Formula	Symmetry	System	Method	D(E) averaged from about 0.4 eV below to about 0.4 eV above EF [states/eV per atom]
TiNbMoRu4Ag	P4mm, tetragonal	2/2 superlattice	BLYP	0.643